Simulation summary

r2SCAN+rVV10 shifted to the HSE06 gap gives Ba5 In2 Sb6 [Pbam, No. 55] a refractive index along the a axis at 589 nm of 3.76, an index of refraction along b at a wavelength of 589 nm of 3.69 and a c-axis refractive index at 589 nm of 3.94.
r2SCAN+rVV10 shifted to the HSE06 gap gives PtTiSe4 [P2/m] a real part of the refractive index at 589 nm with the electric field 35° off the a axis of 3.03, an index of refraction along b at a wavelength of 589 nm of 3.74 and a n(589 nm) at 34° from c of 3.90.